Computed values

r2SCAN+rVV10 run on 2×1 reconstruction of the clean Ge(001) surface, reaction GeCl2(g) → GeCl2* (addition to dangling bonds; the Ge atom bridges the two sites) at the two atoms of one dimer (bare Ge and bare Ge), surface cell area 2.56 nm² finished: length after reaction of the shorter of the two Ge-Ge bonds formed = 2.44 angstrom, product r(Ge–Ge), max of 2 new bonds = 2.46 angstrom
r2SCAN+rVV10 run on otherwise H-passivated Si(001)-2×1 surface, reaction Ge2H6(g) → Ge2H5* + H* (dissociative adsorption) at the two atoms of one dimer (bare Ge and bare Ge), surface cell area 2.36 nm² finished: d(Ge-Ge) of the new bond, product = 2.43 angstrom, H-Ge internuclear distance across the new bond in the optimized product structure = 1.54 angstrom